PtAu2 (P-3m1)
functional: vdW-DF-C09
density of states within about 0.2 eV of the Fermi level: 0.405 states/eV per atom
mean Fermi velocity: 8.346 10⁵ m/s

HgSn3Te3Se (Amm2)
functional: MS-PBEl
density of states within about 0.2 eV of the Fermi level: 0.073 states/eV per atom

Zr2RuPd (Fm-3m)
functional: optB88-vdW
density of states within about 0.2 eV of the Fermi level: 0.853 states/eV per atom
mean Fermi velocity: 4.330 10⁵ m/s
shear modulus (Hill average): 32.12 GPa
Young's modulus (Hill average): 90.46 GPa
elastic constant C11: 188.7 GPa
elastic constant C12: 151.9 GPa

ReSn2S2Se4 (P3m1)
functional: DFT-PBEsol
density of states within about 0.2 eV of the Fermi level: 0.380 states/eV per atom

Sc3Rh2Zn (P4/mmm)
functional: DFT-HSE06
density of states within about 0.2 eV of the Fermi level: 0.328 states/eV per atom
shear modulus (Hill average): 59.20 GPa
Young's modulus (Hill average): 151.7 GPa
elastic constant C11: 204.4 GPa
elastic constant C12: 85.83 GPa
elastic constant C13: 77.97 GPa

MoGe (Cmcm)
functional: mBEEF
density of states within about 0.2 eV of the Fermi level: 0.524 states/eV per atom
mean Fermi velocity: 3.623 10⁵ m/s

Y4As3Sb (Cmmm), on the lattice of Sc4As3Sb
functional: DFT-PBEsol
density of states within about 0.2 eV of the Fermi level: 0.135 states/eV per atom

CaPdSn (P4/nmm)
functional: PBEsol+SOC
density of states within about 0.2 eV of the Fermi level: 0.634 states/eV per atom

CuGeTe (Pmn21), on the lattice of PdGeTe
functional: HISS+SOC
density of states within about 0.2 eV of the Fermi level: 0.371 states/eV per atom

Zr2Te (P6_3/mmc)
functional: DFT-r2SCAN
density of states within about 0.2 eV of the Fermi level: 0.439 states/eV per atom

Nb2Cr3Mo (R-3m), -1% biaxial strain in the (0001) plane
functional: DFT-PBEsol
density of states within about 0.2 eV of the Fermi level: 1.179 states/eV per atom
energy relative to the unstrained cell: 2.294 meV/atom
mean in-plane stress, positive in tension: -2.868 GPa

Cu6Zn2N (P4/mmm)
functional: DFT-PBEsol
density of states within about 0.2 eV of the Fermi level: 0.266 states/eV per atom
shear modulus (Hill average): 51.04 GPa
Young's modulus (Hill average): 136.7 GPa
elastic constant C11: 261.8 GPa
elastic constant C12: 102.6 GPa
elastic constant C13: 105.5 GPa

CaAuAl4Ge2 (R-3m)
functional: optB88-vdW
density of states within about 0.2 eV of the Fermi level: 0.169 states/eV per atom

Au2In2BiSb (R3m)
functional: DFT-r2SCAN
density of states within about 0.2 eV of the Fermi level: 0.366 states/eV per atom

BaIr2Cd (R-3m)
functional: rMS-RPBEl
density of states within about 0.2 eV of the Fermi level: 0.747 states/eV per atom

MoRu3Al2 (Cmmm)
functional: HSEsol
density of states within about 0.2 eV of the Fermi level: 0.195 states/eV per atom